Calculated properties

crystal & system & theory & remark & ⟨d$_{NN}$⟩ around Bi [Å] & shortest nearest-neighbour bond length at the bismuth atom [Å] & d$_{max}$(Bi–NN) [Å] & Bi offset from the regular lattice position [Å] & average bond length of the replaced host atom before doping [Å] \\
\hline
AlN (P63mc) at a doping level of 1.3×10²¹ cm⁻³ (2.78% substitution of N by Bi) & ordered neutral dopants, r2SCAN lattice parameters of the pristine host, site symmetry 3m & DFT (r2SCAN) & not checked against measurements & 2.383 & 2.366 & 2.432 & 0.21 & 1.891 \\